Simulation summary

3R-MoS₂ in R3m, #160, Sc dopant on a Mo site by G0W0 from r2SCAN + r2SCAN+rVV10 relaxation energies (remark: less sure for a partly filled d or f shell; a charge may not be stable; an unsure finite-size correction; not converged with the cell's size; not checked against measurements) → (3-/2-) charge transition level above the VBM 1.40 eV